clean Cu(111) surface, surface Cu atom (bonded to 9 Cu, and to N of the adsorbate; 0.2 Å above the adsorbate-free surface's top heavy atom; one of 4 alike) beside the adsorbed product of the step Ti(NMe2)3* → Ti(NMe2)2* + NMe2* (earlier: Ti(NMe2)4 dissociates at its bond to NMe2), coverage = 1.14/nm2 by r2SCAN+rVV10 (remark: the product may have lower forms) => minimum Cu–Cu bond length 2.50 Å, max. Cu-Cu bond distance 2.68 Å, d(Cu–N_ads) 2.02 Å